- Ge dangling bond backed by Si_2Ge, with added F, in the interface region of SiO2 on a strain-relaxed Si0.5Ge0.5(001) substrate, depth in Si0.5Ge0.5 = 0.9 Å, relative to interface 1: TASK (remark: one site in one model; one charge is only metastable; a lower structure may be missing; the passivant doesn't stay bonded at the defect; the defect moves or rebonds away from this site; the same calculation in HSE06 missed its lab check) E(0/-1) − EV, with EV of Si0.5Ge0.5 1.48 eV, E(0/-2) − EV, with EV of Si0.5Ge0.5 1.32 eV, E(-1/-2) − EV, with EV of Si0.5Ge0.5 1.16 eV
- Ge vacancy (V_Ge) near the interface of a coherent Si0.5Ge0.5 film on Si(001), 2.1 Å deep in Si0.5Ge0.5, measured from interface 1, 4-fold coordinated by Si: HSE06 hybrid DFT (remark: one site in one model; a nearby site is lower; a lower state of another sort isn't counted; not converged with the cell's size; this method missed its lab check) E(-1/-2) − EV, with EV of Si0.5Ge0.5 0.36 eV, trap level (-1/-2) below EC of Si0.5Ge0.5 0.37 eV, Et − Ev (-1/-2), Si 0.88 eV, EC − Et (-1/-2, Si) 0.25 eV